Calculated properties

transition-state theory on PBEsol gives a single Mo adatom on Ru(0001) with Al in a quarter of its top layer (remark: not checked against measurements; the added element's arrangement is assumed) a hop frequency per pathway in the easiest direction at 25 °C of 2.8e-12 s⁻¹, a hop frequency per pathway in the easiest direction at 100 °C of 1.9e-07 s⁻¹, a hop frequency per pathway in the easiest direction at 250 °C of 0.064 s⁻¹ and a hop frequency per pathway in the easiest direction at 400 °C of 73 s⁻¹.
transition-state theory on HSE06//r2SCAN+rVV10 with r2SCAN+rVV10's prefactor predicts that a single Cu adatom on monolayer h-BN (remark: the same calculation in r2SCAN+rVV10 missed its lab check on barriers; only a scale, as the barrier is under 3 kT) has a hop frequency per pathway in the easiest direction at 25 °C of 1.1e+11 s⁻¹, a hop frequency per pathway in the easiest direction at 100 °C of 1.9e+11 s⁻¹, a hop frequency per pathway in the easiest direction at 250 °C of 3.7e+11 s⁻¹ and a hop frequency per pathway in the easiest direction at 400 °C of 5.4e+11 s⁻¹.
transition-state theory on RPBE with PBEsol's prefactor predicts that a single Cu adatom on Cu(100) with 25% of the surface-layer atoms replaced by Ti (remark: not checked against measurements; the added element's arrangement is assumed) has a hop frequency per pathway in the easiest direction at 25 °C of 69000 s⁻¹, a hop frequency per pathway in the easiest direction at 100 °C of 2.6e+06 s⁻¹, a hop frequency per pathway in the easiest direction at 250 °C of 1.7e+08 s⁻¹ and a hop frequency per pathway in the easiest direction at 400 °C of 1.7e+09 s⁻¹.
transition-state theory on r2SCAN+rVV10 with RPBE's prefactor predicts that a single Co adatom on Co(0001) with Ni in a quarter of its top layer (remark: not checked against measurements; the added element's arrangement is assumed; only a scale, as the barrier is under 3 kT) has a hop frequency per pathway in the easiest direction at 400 °C of 1.8e+11 s⁻¹.
transition-state theory on rev-vdW-DF2 with r2SCAN+rVV10's prefactor predicts that the Si monomer on monolayer MoS₂ (remark: the same calculation in r2SCAN+rVV10 missed its lab check on barriers; the search for paths was incomplete; a saddle lies slightly off the traced path; assumes that the spin changes freely along the path; functionals disagree on its spin) has a hop frequency per pathway in the easiest direction at 25 °C of 4.3e+08 s⁻¹, a hop frequency per pathway in the easiest direction at 100 °C of 2.1e+09 s⁻¹, a hop frequency per pathway in the easiest direction at 250 °C of 1.3e+10 s⁻¹ and a hop frequency per pathway in the easiest direction at 400 °C of 3.4e+10 s⁻¹.
transition-state theory on rev-vdW-DF2 predicts that a single Si atom adsorbed on clean TiN(111) with Ti as the outermost layer (remark: the same calculation in r2SCAN+rVV10 missed its lab check on barriers; the program warned about an electronic state) has a hop frequency per pathway in the easiest direction at 25 °C of 8.8e+07 s⁻¹, a hop frequency per pathway in the easiest direction at 100 °C of 7.7e+08 s⁻¹, a hop frequency per pathway in the easiest direction at 250 °C of 9.1e+09 s⁻¹ and a hop frequency per pathway in the easiest direction at 400 °C of 3.6e+10 s⁻¹.
transition-state theory on RPBE with r2SCAN+rVV10's prefactor gives a single Ru adatom on two layers of pseudomorphic Ta on W(110) (remark: not checked against measurements; the added element's arrangement is assumed) a hop frequency per pathway in the easiest direction at 25 °C of 76 s⁻¹, a hop frequency per pathway in the easiest direction at 100 °C of 9200 s⁻¹, a hop frequency per pathway in the easiest direction at 250 °C of 2.2e+06 s⁻¹ and a hop frequency per pathway in the easiest direction at 400 °C of 4.5e+07 s⁻¹.
transition-state theory on PBEsol predicts that a single ruthenium adatom on rhodium (111) subjected to 3% in-plane biaxial compression (remark: not checked against measurements; only a scale, as the barrier is under 3 kT) has a hop frequency per pathway in the easiest direction at 400 °C of 1.9e+11 s⁻¹.
transition-state theory on HSE06//r2SCAN+rVV10 with r2SCAN+rVV10's prefactor predicts that a single Ti adatom on clean GaN(101̄0) (remark: the same calculation in r2SCAN+rVV10 missed its lab check on barriers; the adatom is metastable, as it's lower once it enters or rearranges the surface; assumes that the spin changes freely along the path) has a hop frequency per pathway in the easiest direction at 25 °C of 35 s⁻¹, a hop frequency per pathway in the easiest direction at 100 °C of 6800 s⁻¹, a hop frequency per pathway in the easiest direction at 250 °C of 2.7e+06 s⁻¹ and a hop frequency per pathway in the easiest direction at 400 °C of 7.6e+07 s⁻¹.
transition-state theory on RPBE with PBEsol's prefactor predicts that a Ti monomer on Mo(100) (remark: the same calculation in r2SCAN+rVV10 missed its lab check on barriers) has a hop frequency per pathway in the easiest direction at 25 °C of 0.15 s⁻¹, a hop frequency per pathway in the easiest direction at 100 °C of 79 s⁻¹, a hop frequency per pathway in the easiest direction at 250 °C of 98000 s⁻¹ and a hop frequency per pathway in the easiest direction at 400 °C of 5.1e+06 s⁻¹.
transition-state theory on r2SCAN+rVV10 with rev-vdW-DF2's prefactor gives one Cr adatom on pristine θ-TaN(0001) with Ta termination (remark: this method missed its lab check on barriers; the program warned about an electronic state; the slab's magnetism may be an artefact) a hop frequency per pathway in the easiest direction at 25 °C of 4.7e+10 s⁻¹ and a hop frequency per pathway in the easiest direction at 100 °C of 1e+11 s⁻¹.
transition-state theory on RPBE with r2SCAN+rVV10's prefactor gives a F monomer on Ir(111) (remark: the same calculation in r2SCAN+rVV10 missed its lab check on barriers) a hop frequency per pathway in the easiest direction at 25 °C of 6.8e+06 s⁻¹, a hop frequency per pathway in the easiest direction at 100 °C of 9.6e+07 s⁻¹, a hop frequency per pathway in the easiest direction at 250 °C of 2e+09 s⁻¹ and a hop frequency per pathway in the easiest direction at 400 °C of 1.1e+10 s⁻¹.
transition-state theory on PBEsol with r2SCAN+rVV10's prefactor predicts that a single Co adatom on one layer of pseudomorphic Nb on Ta(110) (remark: not checked against measurements; functionals disagree on its spin; the added element's arrangement is assumed) has a hop frequency per pathway in the easiest direction at 25 °C of 15000 s⁻¹, a hop frequency per pathway in the easiest direction at 100 °C of 620000 s⁻¹, a hop frequency per pathway in the easiest direction at 250 °C of 4.4e+07 s⁻¹ and a hop frequency per pathway in the easiest direction at 400 °C of 4.6e+08 s⁻¹.
transition-state theory on r2SCAN+rVV10 gives the Mo monomer on monolayer WSe₂ (remark: this method missed its lab check on barriers; only a scale, as the barrier is under 3 kT) a hop frequency per pathway in the easiest direction at 25 °C of 1.1e+11 s⁻¹, a hop frequency per pathway in the easiest direction at 100 °C of 1.9e+11 s⁻¹, a hop frequency per pathway in the easiest direction at 250 °C of 3.4e+11 s⁻¹ and a hop frequency per pathway in the easiest direction at 400 °C of 4.7e+11 s⁻¹.
transition-state theory on PBEsol predicts that a Pt monomer on Ti(0001) (remark: the same calculation in r2SCAN+rVV10 missed its lab check on barriers; the program warned about an electronic state) has a hop frequency per pathway in the easiest direction at 25 °C of 5.6e+07 s⁻¹, a hop frequency per pathway in the easiest direction at 100 °C of 4.7e+08 s⁻¹, a hop frequency per pathway in the easiest direction at 250 °C of 5.4e+09 s⁻¹ and a hop frequency per pathway in the easiest direction at 400 °C of 2.1e+10 s⁻¹.